Crystal & Symmetry & Theory & Remark & Total energy with respect to the pyrite-type structure [meV atom⁻¹] \\
\hline
palladium ditelluride (PdTe$_2$) & P$\bar{3}$m1, no. 164 & vdW-DF-cx & doubtful: it includes the strain energy of another functional's geometry & -18.57 \\
RuS2 & Pnnm & LDA (VWN) & doubtful: it includes the strain energy of another functional's geometry & 43.75 \\